## WSe₃ (tungsten selenide) in No. 221
optB88-vdW results
remark: doubtful: it includes the strain energy of another functional's geometry
ΔE (vs. P4/mbm phase): 232.2 meV per atom